Simulation summary

monoclinic HfO2 [P21/c], Ti on Hf's site next to interstitial N, charge +2, spin 1/2, about C1 symmetry, nucleus: Hf with 7 O at 2.03 to 2.29 Å and 1 N at 2.93 Å, 2.93 Å from the atom with the most spin / hybrid DFT (HSE06) / ∫(ρ↑ − ρ↓) dV over the atom's Voronoi cell: 0.006 electrons / p-projected spin magnetization within the atom's PAW sphere: 0.001 electrons / d contribution to the site's PAW-sphere spin magnetisation: 0.004 electrons
SiO2 (amorphous, surface OH: 4.1 nm⁻²), band of the C-C stretch of CH bonded to two C and Hf (one mode per cell) at the reacting site before the step O-H* + (O)2Hf(C5H5)(NMe2)* → (O)3Hf(C5H5)* + HNMe2 (earlier: HfCp(NMe2)3 binds at O-H and loses NMe2 as HNMe2, then the grafted group loses NMe2 as HNMe2 to another O-H), lateral cell size 1.5 nm² / DFT (PBEsol) (remark: not checked against measurements; one small patch, and a learned potential made the glass; rough, from few k-points) / infrared intensity per cell, sum of the two in-plane polarizations: 0.8 km/mol